Simulation summary

When the (112) Cu2AgPTe4 surface (I-42m, no. 121) is calculated with r2SCAN+rVV10, the E_surf is 0.46 J/m^2.
When PtCuAl4 (P4/mmm) is calculated with r2SCAN, from the Fermi surface, the direction-averaged plasma frequency is 7.44 eV.
When AlCu2BSe4 (I-4, no. 82) is calculated with r2SCAN, without spin-orbit coupling, over all directions, the effective mass of electrons is 0.19 m_e.
We ran r2SCAN+rVV10 on the (131) Zr2Pa surface (Cmcm, no. 63) and found that its work function φ is 3.75 eV.
When Ag3LiO2 (Ibam, no. 72) is calculated with r2SCAN, the G is 21 GPa and the Young's modulus of elasticity is 59 GPa.
When barite-type CrBaO4 is calculated with PBEsol, harmonic, the lowest non-acoustic phonon frequency at Γ using the PBEsol functional (negative values denote imaginary modes) is -50 cm-1, the ω_max(Γ) (PBEsol, no NAC) is 990 cm-1, the lowest phonon frequency at cell-doubling q-points (PBEsol, negative if imaginary) is -40 cm-1 and the PBEsol frequency of the most unstable phonon mode (negative, or 0 if no mode is unstable) is -50 cm-1.
We ran r2SCAN on the (010) ordered GeTe0.75S0.25 surface (Pmn2_1, no. 31) and found that its E_surf is 0.19 J/m^2.
When Pt3Pd4 (C2/m, no. 12) is calculated with r2SCAN, the ρ_calc is 15.57 g/cm³, the decomposition energy ΔE_d (compound minus competing phases) is 78 meV atom⁻¹, the cohesive energy (E_coh) is 4.74 eV/atom and the density of states at the Fermi level is 1.32 per eV per atom.